Calculated properties

Ba(NH2)2 [I4mm, tetragonal] / DFT (r2SCAN) / net moment: 0.00 μB/atom
LaRu2Zn3 [P6/mmm, hexagonal] / DFT (r2SCAN) / net moment: 0.00 μB/atom
KLuTe2 [R-3m, rhombohedral] / DFT (PBE) / net moment: 0.00 μB/atom
Ba2Bi2NiO6 [Ccc2, orthorhombic] / r2SCAN+U / net moment: 0.00 μB/atom
K2Pt5Cl12 [P-1, triclinic] / r2SCAN+rVV10 / net moment: 0.00 μB/atom
TiPO3F3 [R3] / r2SCAN+rVV10 / net moment: 0.00 μB/atom
Sr2HfGeO6 [R-3] / DFT (r2SCAN) / net moment: 0.00 μB/atom
Ti7C4O6 [R-3m, rhombohedral] / r2SCAN+rVV10 / net moment: 0.00 μB/atom
Ga4AlAs5 [I-4m2] / DFT (r2SCAN) / net moment: 0.00 μB/atom
W11Mo2C13 [P-6m2] / DFT (r2SCAN) / net moment: 0.00 μB/atom
DyRh2Si [Cmcm] / DFT (PBE) (remark: 4f moments left out) / net moment: 0.00 μB/atom
L12 LaPb3 / DFT (r2SCAN) / net moment: 0.00 μB/atom
EuPt2Al2 [I4/mmm, tetragonal] / DFT (r2SCAN) / net moment: 0.00 μB/atom
PBrCl8 [Cm, monoclinic] / r2SCAN+rVV10 / net moment: 0.00 μB/atom
CrSbTe3 [Pnma, orthorhombic] / r2SCAN+rVV10 / net moment: 0.00 μB/atom
tetradymite-type Sb2Te2Se / rev-vdW-DF2 / net moment: 0.00 μB/atom
LuHfCo6B4 [P6/mmm] / DFT (r2SCAN) / net moment: 0.00 μB/atom
PaN2 [C2/m, monoclinic] / DFT (r2SCAN) / net moment: 0.00 μB/atom
NaLuMnSc2F12 [P3, trigonal] / DFT (r2SCAN) (remark: the magnetic order is undecided) / net moment: 0.29 μB/atom
BaTeO3 [P21/m] / r2SCAN+rVV10 / net moment: 0.00 μB/atom
Na2ICl3 [P63/mmc] / DFT (r2SCAN) / net moment: 0.00 μB/atom
Ba2TiSi2O7Te [P4bm, tetragonal] / r2SCAN+U / net moment: 0.00 μB/atom
Zn3CoO4 [P3m1] / DFT (r2SCAN) / net moment: 0.00 μB/atom
BaSnAs [P4/nmm, tetragonal] / DFT (r2SCAN) / net moment: 0.00 μB/atom